Simulation summary

At the r2SCAN level, Cu2HgSiSeTe3 (space group Cm) shows a heat of formation of -0.19 eV/atom.
At the PBEsol level, Rb2K2AuBr2Cl (space group P2/m) shows a heat of formation of -1.42 eV/atom.